Hg$_2$PbSnS$_4$ (mercury lead tin sulfide) [Cmmm]; SevenNet-0 (machine-learned potential) (remark: doubtful: the cell and its end members may not have kept one structure); energy of mixing from Pb3SnS4 and Hg3SnS4 in the Cmmm structure 30.07 meV/atom